Calculated properties

Formula	Space group	System	Theory	Result
La3FeO6	Cmc21	-	r2SCAN meta-GGA	formation energy -3.2 eV/atom
NiRhB(31-1) surface	C2/m, no. 12	spin polarization neglected	r2SCAN meta-GGA	work function 5.2 eV
BeZnSn<sub>2</sub>As<sub>4</sub>	I-4, no. 82	-	HSE06 hybrid DFT	computed least direct gap 1.15 eV
CdBeTe<sub>2</sub>	I-42d, no. 122	-	HSE06 hybrid DFT	formation energy -0.5 eV/atom
V2SiO4	Fd-3m	(100) surface	r²SCAN+U	ionization potential 4.5 eV
Ba<sub>2</sub>GdCu<sub>3</sub>O<sub>6</sub>	P4/mmm, no. 123	-	HSE06 hybrid DFT	highest vibration at Γ, without the longitudinal shift, in HSE06 636 cm⁻¹; strength of the strongest infrared line in HSE06 1842 km/mol per formula unit; strength per volume of all the infrared lines in HSE06 39.01 km/mol per Å³; share of the strongest infrared line in the strength of all, in HSE06 26 %
Y<sub>2</sub>AlGe<sub>2</sub>Si(102) surface	Pnma, no. 62	-	r2SCAN meta-GGA	surface energy 1.0 J/m2
MnP-type RhAs	-	-	DFT (PBEsol)	magnetic moment 0.0 μB/atom